Calculated properties

In2V2O7 [C2/m], (110) slab, thickness t = 5.1 Å | PBEsol | E_surf 0.77 J m-2
PdFeOTe [P4/nmm], (101) slab, thickness t = 3.5 Å | PBEsol (remark: doubtful: the cells may differ in a second way, such as a distortion that only some of them made, so their differences needn't come from the stated change) | DOS within ~0.2 eV of E_F 0.852 states/eV per atom | spin polarization ratio near the Fermi energy -31.74 % | maximum local spin moment 2.826 μ_B
L12 MnPt3 [Pm-3m], manganese-site palladium (PdMn), 1-in-8 replacement | r2SCAN | unit cell dimension a 3.912 angstrom | avg. dopant–NN distance (12 neighbors) 2.782 angstrom | change in average atomic volume 0.336 %
Ru5Al6 [C2/m] | r2SCAN | unit cell dimension a 7.324 angstrom | unit-cell parameter b 12.47 angstrom | lattice parameter c 4.177 angstrom
K2NaRhH6 [P-3m1], neutral K vacancy, 30-atom cell, from the pure elements | LAK (remark: doubtful: it includes the strain energy of another functional's geometry) | E_f 3.63 eV
LaYFe2CGe2 [Cm], (010) slab, thickness t = 4.0 Å | PBEsol+DMFT | largest paramagnetic-state d-shell local moment at long times 0.515 μ_B | max. instantaneous d moment 1.849 μ_B | effective mass enhancement 1.377
RbCu2Br3 [Cmcm], neutral Cu interstitial, 24-atom cell, from the pure elements | SevenNet-l3i5 (machine-learned potential) | E_f 0.85 eV
HfTa5Mn6 [Cmmm] | PET-OMat-S (machine-learned potential) | shear modulus (VRH average) 96.63 GPa | Hill-averaged Young's modulus 252.2 GPa | Poisson's ratio (Hill) 0.305 | speed of sound (longitudinal, polycrystalline) 5.064 km s⁻¹ | transverse sound velocity v_t of the polycrystalline aggregate 2.681 km s⁻¹ | Θ_D (elastic) 365.5 K
InGa2As3 [P1], indium-site lead (PbIn), 1-in-6 replacement | PBEsol+D3 (remark: doubtful: it includes the strain energy of another functional's geometry) | substitutional energy 1.04 eV
MgYScAl [F-43m], neutral Y-on-Al antisite, 32-atom cell | HSE06 | DOS within ~0.4 eV of E_F 0.560 states/eV per atom
Nb2CrFe3 [P63/mmc] | MACE-MPA-0 (machine-learned potential) | bulk modulus 166 GPa
BaMg2P2O8 [P-3] | LDA | V/N 14.9 Å3/atom